| crystal | system | functional | remark | shortest adsorbate–surface Cl–Hf distance [Å] | shortest adsorbate–surface Ge–O distance [Å] | shortest H-bond distance r(H···Cl), surface O-H donor [Å] | maximum adsorption-induced Ge–Cl bond length change [Å] |
|---|---|---|---|---|---|---|---|
| GeCl4/a-HfO2 with 6.7 surface OH groups per nm² | coverage 0.84 per nm², intact | r2SCAN+rVV10 | one small patch, and a learned potential made the glass; at best metastable, as a reacted form is lower in r2SCAN+rVV10 | 2.71 | 1.92 | 2.21 | 0.260 |